Within DFT (r2SCAN), N substituting for O (site 2 of 2) in NaBaTa2O6 in C2/m (1 in 18) is found to have a lattice constant a of 8.035 Å, a lattice constant b of 8.065 Å, a lattice constant c of 4.028 Å, a mean distance from the doped site to its 2 nearest neighbours of 1.957 Å and a change in volume per atom of 0.184 %.
Within hybrid DFT (HSE06), a (100)-oriented surface of ZrIn₂Al intermetallic in I4/mmm, #139 (8.2 Å thick film) is found to have a calculated band gap of 0.00 eV.
Within HLE17, a sheet of Hf2S3Te in Pm (2 layers) is found to have a calculated smallest direct gap of 0.284 eV.
La5YC3Se3 in Cm was studied in DFT (PBEsol) (remark: doubtful: the cell and its end members may not have kept one structure), where its energy of mixing from Y2CSe and La2CSe in the R-3m structure equals 12.71 meV/atom.
A Zn-for-Al substitution in TiTaAl₂ intermetallic in P4/mmm, #123 (1 in every 16 substituted) was studied in DFT (r2SCAN), where its lattice constant a equals 3.974 Å, its lattice constant c equals 4.092 Å, its mean distance from the doped site to its 12 nearest neighbours equals 2.839 Å and its change in volume per atom equals -0.257 %.
Within hybrid DFT (HSE06), a (110)-oriented surface of CoPt₄ intermetallic in I4/m, #87 (4.3 Å thick film) is found to have a net magnetic moment of 0.92 μB per atom.
A neutral missing Ag atom in Ti₅AgAl₄ intermetallic in P4/mmm, #123 (40-atom cell, chemical potentials of the pure elements) was studied in MACE-MPA-0 (machine-learned potential), where its formation energy equals 1.48 eV.
Within hybrid DFT (HSE06), Mg substituting for Na in Na4TcO5 in I4 (1 in 12) (remark: doubtful: the cells may be in different spin or electronic states, so their differences needn't come from the stated change) is found to have a density of states within about 0.4 eV of the Fermi level of 0.240 states/eV per atom.